Simulation summary

Q: What does r²SCAN give for P on Si's site near the interface of SiO2 on Si0.75Ge0.25(001) strained to Si (1.1 Å into the amorphous SiO2 from interface 1, at a site bonded to 4 O) (remark: one site in one model; one charge is only metastable; the same calculation in HSE06 missed its lab check)?
A: The +1/0 trap level above the Si0.75Ge0.25 valence band edge is 1.33 eV, the +1/-1 trap level above the Si0.75Ge0.25 valence band edge is 0.60 eV and the 0/-1 trap level above the Si0.75Ge0.25 valence band edge is -0.12 eV.